Calculated properties

compound & symmetry & case & method & average DOS within approximately ±0.2 eV of the Fermi level [states/eV per atom] & polarization-averaged intraband plasma energy [eV] & free-carrier plasma energy in the ab plane [eV] & intraband plasma frequency ωp (E ∥ c) [eV] & mean ρ0 × λ over crystal directions [10⁻¹⁶ Ω m²] & ρλ perpendicular to the c-axis [10⁻¹⁶ Ω m²] \\
\hline
Zn₃HfAg₂ & P4/mmm & in the unit cell of Mg₂HfZn₃ & r²SCAN & 0.424 & 5.661 & 5.885 & 5.184 & 11.47 & 10.25 \\